{"compound": "B6NP5", "space_group": "Pmm2", "system": "+3% biaxial (001) strain at constant perpendicular cell length", "method": "DD-RSH-CAM", "threshold energy for strong absorption (10 per micrometer) [eV]": 4.092, "R(589 nm) [%]": 25.03, "optical constant n at 589 nm": 3.002, "k (589 nm)": 0.023, "optical constant n at 193 nm": 4.493, "k (193 nm)": 2.264}
{"compound": "FePt4Zn", "space_group": "P4/mmm", "method": "PBEsol+SOC", "DOS near E_F (about ±0.2 eV) [states/eV per atom]": 0.646, "max. atomic spin moment m_s [Bohr magnetons]": 2.880, "maximum absolute local orbital moment [Bohr magnetons]": 0.051}
{"compound": "SnGe4Si7", "space_group": "P3m1", "system": "+3% biaxial strain in the (0001) plane, other dimensions held", "method": "GFN1-xTB (tight binding)", "calculated band-gap energy [eV]": 0.17}
{"compound": "ScICl", "space_group": "P1", "system": "+1.5% biaxial strain parallel to (001)", "method": "SG4", "remark": "doubtful: the average over energy may be far from the value at the Fermi level itself, and can even change the other way", "DOS near E_F (about ±0.4 eV) [states/eV per atom]": 0.660}
{"compound": "PbSnSeTe", "space_group": "R3m", "method": "HISS", "calculated band-gap energy [eV]": 0.47}
{"compound": "C4H4FN3O", "space_group": "P21/c", "method": "DD-r2SCANH", "calculated band-gap energy [eV]": 5.98}
{"compound": "Al2Ag5", "space_group": "I4/mmm", "method": "HSE", "average volume per atom [Å³/atom]": 16.8}
{"compound": "CaP4", "space_group": "P21/c", "method": "r²SCAN", "polycrystalline transverse sound velocity [km s⁻¹]": 3.330, "Debye temperature (elastic) [K]": 388.1}